DFT results

| formula | space group | system | functional | remark | effective mass of electrons [m₀] |
|---|---|---|---|---|---|
| rhombohedral RbBrCl2 | R-3m, rhombohedral | -2% biaxial strain in the (0001) plane | r2SCAN | - | 1.16 |
| monoclinic C5H4N2O2 | P2_1/m, monoclinic | at 3 GPa | MS0 | doubtful | 2.89 |
| Na4HgP2 | R-3m | - | PBEsol+D3(BJ) | - | 0.22 |
| AgHgS | Ima2 | - | rev-vdW-DF2 | - | 0.44 |
| monoclinic C4H12CuN2O4 | P2_1/c, monoclinic | at 0.5 GPa | rVV10 | doubtful: two programs disagree under rVV10 | 4.46 |
| monoclinic AlGa4BP4Sb2 | Cm, monoclinic | on the lattice of Ga4AlBAs4Sb2 | HSE06 | - | 0.11 |
| monoclinic MoLaN3 | P2_1/m, monoclinic | +2% biaxial strain in the (001) plane | GAM | - | 1.58 |
| cubic helium | Fm-3m, cubic | at 4.5 GPa | revTPSS | - | 0.86 |
| monoclinic ordered Hf0.5Zr0.5Mo2O8 | C2, monoclinic | at 10 GPa | GLLB-SC | - | 2.84 |
| tetragonal K3SiH7 | P4/mbm, tetragonal | - | LDA | doubtful | 0.67 |
| orthorhombic MgLi2Cl4 | Cmmm, orthorhombic | - | HSE06 | - | 0.40 |
| InSiO3 | P-31m | -1% uniaxial strain along [1-100] | HSE06 | - | 0.35 |